First-principles data

a rearranged form of fluorinated rutile TiO2(110), with terminal F and bridging F, after adsorbing 5.2 HF per nm² (1.15 nm² cell) was studied in r2SCAN+rVV10 (remark: a rebuilt layer, which a real surface needn't reach; from a provisional projection; sensitive to the slab's thickness), where its mean ICOHP per H–O bond, added H with 1 O neighbours equals -9.33 eV and its mean BO(H–O) by ICOBI, added H bonded to 1 O equals 0.74.

Within r2SCAN+rVV10, fluorinated monoclinic ZrO₂(001) with a bridging F density of 7.5 nm⁻², after HF adsorption at 1.9 nm⁻² (1.07 nm² cell) (remark: from a provisional projection) is found to have a mean ICOHP per H–O bond, added H with 1 O neighbours of -9.30 eV and a mean BO(H–O) by ICOBI, added H bonded to 1 O of 0.74.

Within r2SCAN+rVV10, a rearranged form of amorphous Al2O3 with OH, after adsorbing 3.6 HCl per nm² (1.11 nm² cell) (remark: a rebuilt layer, which a real surface needn't reach; from a provisional projection; one patch of a glass that a learned potential made) is found to have a mean ICOHP per H–O bond, added H with 1 O neighbours of -9.03 eV and a mean BO(H–O) by ICOBI, added H bonded to 1 O of 0.74.